Computed values

r2SCAN+rVV10 predicts that C10H12Br4CoN2 (P-1, no. 2) has a nitrogen 2p occupation number per atom of 2.8, a nitrogen 2p band centre (filled states only, valence band top at zero) of -7.23 eV, a hydrogen 1s occupation number per atom of 0.6, a hydrogen 1s band centre (filled states only, valence band top at zero) of -6.90 eV, a cobalt 3d occupation number per atom of 7.4 and a cobalt 3d band centre (filled states only, valence band top at zero) of -2.10 eV.

r2SCAN predicts that PdInSn3 (C2/m, no. 12) has a DOS(EF) (with SOC) of 0.29 per eV per atom.